Computed values

At the DD-PBE0 on HSE06 geometries level, Pt on Si's site in alpha-quartz SiO2 (P3221) (charge 0, spin 1, about C2 symmetry, nucleus: Pt with 4 O at 1.87 to 1.89 Å, part of the defect and with the most spin) (remark: transition-metal guests' couplings missed their lab check; the orbital term is left out, and may be large) shows a b(¹⁹⁵Pt) (A_∥ = a_iso + 2b) of 70.1 MHz.
At the transition-state theory on r2SCAN+rVV10 level, an inhibitor layer of aniline (bound by aniline → aniline*) on clean Ir(111) surface (inhibitor coverage 0.6 nm⁻² (molecules), 1.59 nm² cell) (remark: this method missed its lab check on layers' densities and losses) shows a log10 of the rate coefficient for molecular desorption in s⁻¹ at 150 °C of -14.7, a log10 of the rate coefficient for molecular desorption in s⁻¹ at 250 °C of -7.9, a log10 of the rate coefficient for molecular desorption in s⁻¹ at 350 °C of -3.4 and a log10 of the rate coefficient for molecular desorption in s⁻¹ at 450 °C of -0.1.
According to HSE06 (partly with r2SCAN force constants) + T-matrix and Boltzmann transport, As_Mg in MgO (net charge +1 per defect, number density 1 x 10^20/cm^3, scattering by free charge carriers excluded) (remark: the same calculation in r2SCAN missed its lab check on dopants that give free carriers) has a lattice thermal conductivity at 300 K with defect scattering from the mass difference only of 46.2 W/(m·K).
At the r2SCAN+rVV10//rev-vdW-DF2 level, N₂H₄(ads) → NH₂NH(ads) + H(ads) on Rh(111) at a CH₂CHCH₂ precoverage of 2.0 nm⁻² (1.01 nm² surface supercell) (remark: the same calculation in rev-vdW-DF2 missed its lab check on clean surfaces' barriers; the slab's lower magnetic state isn't used) shows an activation energy from the adsorbed reactant of 0.70 eV, an activation barrier for the back reaction starting from separately adsorbed products of 1.29 eV and a ΔE_a,app (covered − clean), with gas-phase reference states of 0.22 eV.
According to DD-r2SCAN, O on N's site next to interstitial H in Si2N2O (Cmc21) (in its lowest form at each charge) (remark: not checked against measurements) has a relaxation volume in charge state 0 of 4.1 Å³, a biaxial strain coefficient of the formation energy, (001) plane, tensile strain positive, charge state q = 0 of -103 meV/% and a ∂E_form/∂ε for [100] uniaxial loading with free lateral relaxation, tensile strain positive, charge 0 of -3 meV/%.
According to DFT-r2SCAN, the (101̄9) symmetric tilt grain boundary about the [12̄10] axis in hcp Ru has a min. Ru-Ru interatomic distance, d_min of 2.44 angstrom.
According to r2SCAN+rVV10, Si(100)-(2×1) with one Cl on each dimer atom and adsorbed NF₃ (not dissociated, surface concentration 0.85E14 cm-2) (remark: not checked against measurements; at best metastable, as a reacted form is lower in r2SCAN+rVV10) has a ΔE_ads (negative means binding) of -0.16 eV.
At the scalar-relativistic ωB97M-V level, an isolated neutral O–Cu atom pair (lowest electronic state found, relative to the separated-atom limit) (remark: not checked against measurements) shows an interaction energy at a separation of 0.4 Å of 902.9 eV, an interaction energy at a separation of 0.45 Å of 626.0 eV, an interaction energy at a separation of 0.5 Å of 442.0 eV, an interaction energy at a separation of 0.6 Å of 233.8 eV, an interaction energy at a separation of 0.7 Å of 131.9 eV and an interaction energy at a separation of 0.8 Å of 77.11 eV.
At the a collision-limit estimate on ωB97M-V//PBE0-D3(BJ) level, the gas-phase reaction Mo(EtCp)(CO)2(NO) → Mo(EtCp)(CO)(NO) + CO (remark: not checked against measurements) shows a log10(k∞,max/s⁻¹) at 200 °C of -3.9, a log10(k∞,max/s⁻¹) at 300 °C of -0.1 and a log10(k∞,max/s⁻¹) at 400 °C of 2.6.
According to ωB97M-V//ωB97X-D3(BJ), the gas-phase dissociation InH2(OiPr)⁺ → InH(OiPr) + H⁺ (remark: not checked against measurements) has a 0 K dissociation energy of 7.87 eV.
According to r2SCAN on r2SCAN+rVV10 geometries, a Cl atom (bonded to Al of the surface) of reacted SiH3Cl (split into SiH3 (on O) and Cl (on Al)) on bare α-Al2O3(0001) (coverage 0.73 per nm²) (remark: other products may be lower) has a Bader charge on Cl in the ground state of -0.84 e, a Bader charge of Cl with the core hole (hole charge included) of 0.03 e and a number of electrons gained by the adsorbate on core-hole formation from Bader analysis, which overestimates the charge transfer of 0.13.
At the dielectric-dependent range-separated hybrid r2SCAN level, a single W vacancy in suspended monolayer 2H-WS₂ subjected to 4% equibiaxial tension shows a most stable charge state for E_F at midgap of 0.00 e, a highest thermodynamically stable charge state of 0.00 e and a lower limit of the stable charge-state range of -1 e.